First-principles data

Ti₄Cr₂CN (space group P-3m1) was studied in TPSS, where its N(E) within ~0.2 eV of EF equals 0.596 states/eV per atom, its spin polarization ratio near the Fermi energy equals 7.55 % and its maximum local spin moment equals 2.394 Bohr magnetons. MoMn₃Ge₄ (space group R3) was studied in RPBE, where its N(E) within ~0.2 eV of EF equals 0.630 states/eV per atom, its spin polarization ratio near the Fermi energy equals 12.67 % and its maximum local spin moment equals 2.163 Bohr magnetons. CuGaSe₂ (space group I4₁/amd) was studied in LDA, where its N(E) within ~0.2 eV of EF equals 0.404 states/eV per atom and its ΔE (vs. I-42d phase) equals 191.1 meV atom⁻¹. Within revPBE, MnMoN2 (space group P63/mmc) is found to have a N(E) within ~0.2 eV of EF of 0.409 states/eV per atom and a maximum local spin moment of 2.148 Bohr magnetons. WRuO₄ (space group Cmmm) was studied in r2SCAN, where its N(E) within ~0.2 eV of EF equals 0.400 states/eV per atom. MnNiAlSn (space group F-43m) was studied in AM05, where its N(E) within ~0.2 eV of EF equals 0.752 states/eV per atom, its average Fermi velocity equals 2.828 10⁵ m/s, its spin polarization ratio near the Fermi energy equals -65.20 % and its maximum local spin moment equals 3.210 Bohr magnetons. RuCo₂Cu (space group C2/m) (uniaxial [010] strain of +3.6%) was studied in LDA (remark: not the ground state), where its N(E) within ~0.2 eV of EF equals 1.523 states/eV per atom, its average Fermi velocity equals 2.122 10⁵ m/s, its spin polarization ratio near the Fermi energy equals -10.69 % and its maximum local spin moment equals 0.827 Bohr magnetons. Within r2SCAN, CdZrNi₂In (space group Cmmm) (uniaxial [001] strain of -1%) is found to have a N(E) within ~0.2 eV of EF of 0.541 states/eV per atom. Within PBEsol, Sr₂TiTaO₆ (space group P4/mmm) is found to have a N(E) within ~0.2 eV of EF of 0.214 states/eV per atom. Within PBE, CuSn₃ (space group C2/m) is found to have a N(E) within ~0.2 eV of EF of 0.449 states/eV per atom. MoGeSi (space group I4mm) (+2.4% (001) biaxial strain) was studied in SCAN (remark: doubtful), where its N(E) within ~0.2 eV of EF equals 0.069 states/eV per atom. Within LDA, GaAs (space group P6₃/mmc) (at p = 1.5 GPa) is found to have a N(E) within ~0.2 eV of EF of 0.254 states/eV per atom and an average Fermi velocity of 6.147 10⁵ m/s. Within rev-vdW-DF2, SnCd₂SeTe₂ (space group P3m1) (using the SnGe₂SeTe₂ cell parameters) is found to have a N(E) within ~0.2 eV of EF of 0.150 states/eV per atom. Mn₂Co₂N (space group Cmmm) (strained +1.5% in shear between [010] and [100]) was studied in PBE (remark: doubtful: the cell may not be fully relaxed), where its N(E) within ~0.2 eV of EF equals 0.695 states/eV per atom and its spin polarization ratio near the Fermi energy equals 33.91 %. Within r2SCAN, MgAl₃ (space group Cmmm) (-1.5% (001) biaxial strain) is found to have a N(E) within ~0.2 eV of EF of 0.346 states/eV per atom and an average in-plane stress (σxx + σyy)/2 (tensile > 0) of -2.440 GPa. Within r2SCAN, HfTiSi2 (space group P21/m) is found to have a N(E) within ~0.2 eV of EF of 0.249 states/eV per atom. Within PBE, NbMoO₅ (space group Amm2) (under biaxial strain of -2.25% in the (001) plane, other dimensions fixed) is found to have a N(E) within ~0.2 eV of EF of 0.313 states/eV per atom and a spin polarization ratio near the Fermi energy of -4.18 %. Within RPBE, LaRu2Ge2 (space group I4/mmm) (at 8 GPa) is found to have a N(E) within ~0.2 eV of EF of 0.446 states/eV per atom. WGeSi (space group I4mm) (+1.5% (001) biaxial strain) was studied in PBE, where its N(E) within ~0.2 eV of EF equals 0.162 states/eV per atom, its average Fermi velocity equals 4.613 10⁵ m/s, its E_strained − E_unstrained equals 8.659 meV atom⁻¹ and its average in-plane stress (σxx + σyy)/2 (tensile > 0) equals 6.189 GPa. Au₂Ag (space group P6₃/mmc) was studied in PBEsol, where its N(E) within ~0.2 eV of EF equals 0.250 states/eV per atom. Within PBE, TaSnS2 (space group P63/mmc) is found to have a N(E) within ~0.2 eV of EF of 0.307 states/eV per atom. Within WC, Hg₂TiO₄ (space group I4/mmm) is found to have a N(E) within ~0.2 eV of EF of 0.044 states/eV per atom. Hf₂RuNi (space group P4/mmm) was studied in PBE, where its N(E) within ~0.2 eV of EF equals 0.717 states/eV per atom and its average Fermi velocity equals 3.993 10⁵ m/s. HfMoN₂ (space group P-6m2) was studied in PBEsol, where its N(E) within ~0.2 eV of EF equals 0.641 states/eV per atom. Within r2SCAN, HfTiIr2Si4 (space group Pm) (-2% uniaxial strain along [010]) is found to have a N(E) within ~0.2 eV of EF of 0.494 states/eV per atom, an E_strained − E_unstrained of 2.767 meV atom⁻¹ and a uniaxial tensile stress (negative in compression) of -2.929 GPa. Within PBEsol, In₂CTe (space group R3m) (+1% (0001) biaxial strain) is found to have a N(E) within ~0.2 eV of EF of 0.017 states/eV per atom, an E_strained − E_unstrained of 1.924 meV atom⁻¹ and an average in-plane stress (σxx + σyy)/2 (tensile > 0) of 1.308 GPa. A two-dimensional (2D) nanosheet of NbMoSe₂Te₂ was studied in LDA (VWN), where its N(E) within ~0.2 eV of EF equals 0.462 states/eV per atom. MnP-type FeAs (+1.2% (010) biaxial strain) was studied in LDA (remark: doubtful), where its N(E) within ~0.2 eV of EF equals 0.402 states/eV per atom. Within r2SCAN, LaMn₂Ni₃ (space group P6/mmm) is found to have a N(E) within ~0.2 eV of EF of 0.519 states/eV per atom, a spin polarization ratio near the Fermi energy of -40.09 % and a maximum local spin moment of 3.515 Bohr magnetons. Within r2SCAN, fcc Ni (under biaxial strain of +1.5% in the (001) plane, other dimensions fixed) is found to have a N(E) within ~0.2 eV of EF of 1.350 states/eV per atom, an average Fermi velocity of 3.267 10⁵ m/s, a spin polarization ratio near the Fermi energy of -78.21 % and a maximum local spin moment of 0.754 Bohr magnetons. In experiments on unstrained Ni (fcc, Fm-3m), the ordered moment is 0.6 μB (for Ni, 0 K, neutron diffraction). Within PBEsol, Fe₂CoPtNi₄ (space group Pmmm) (strained +1.5% in shear between [100] and [010]) is found to have a N(E) within ~0.2 eV of EF of 0.646 states/eV per atom, a spin polarization ratio near the Fermi energy of -46.71 %, a maximum local spin moment of 2.832 Bohr magnetons, an E_strained − E_unstrained of 1.191 meV atom⁻¹ and a stress in shear of 2.262 GPa. TiHfCN (space group R-3m) (uniaxial strain ∥ [11-20]: +2%, transverse dimensions constant) was studied in PBEsol, where its N(E) within ~0.2 eV of EF equals 0.324 states/eV per atom, its E_strained − E_unstrained equals 6.690 meV atom⁻¹ and its uniaxial tensile stress (negative in compression) equals 9.752 GPa.